Compound; Space group; Theory; Average distance between Ta and its 14 nearest neighbours [angstrom]
Cu₂TaV₃; Amm2; r2SCAN; 2.801
Co₅TaTi₅W; Imm2; PBEsol; 2.783
AuTa₂W; Ama2; r2SCAN; 2.998
Ta2Ti2Mo5; Fmm2; r2SCAN; 2.958
Al₃Co₃Li₃Nb₂Ta; Cc; r2SCAN; 2.763
IrMo₄RuTaW; Pmm2; r2SCAN; 2.903